InGaZnO4 (amorphous, low density, 4.75 g/cm³), Ga atom (bonded to 4 O; 2.78 Å from the defect) at an O vacancy holding two H (charge +2; as one H on metal and a hydroxyl; the missing O was bonded to 1 Ga and 2 Zn; nearest metals Ga at 1.8 Å, Zn at 2.5 Å, Zn at 2.8 Å, In at 3.1 Å and Ga at 3.7 Å) / DFT-r2SCAN (remark: such values missed their lab check; a learned potential made the glass; the sign means little, as η is near 1) / quadrupole coupling C_Q of ⁷¹Ga: -14.8 MHz / field-gradient asymmetry η: 0.94